NbWS4 (space group P-6m2) by PBE+D3(BJ) -> calculated VBM–CBM gap 0.00 eV
Mn₂Ni₂SSeTe₂ (space group P3m1, no. 156), 1/1 superlattice by AM05 -> magnetization M 0.81 μB per atom
CdInAlS4, sheet by LDA (remark: doubtful) -> valence band maximum below the vacuum level 5.16 eV
Pb2Sn2S2TeSe (space group Pm), 1 + 1 superlattice by PBE -> atomic volume 29.0 A^3/atom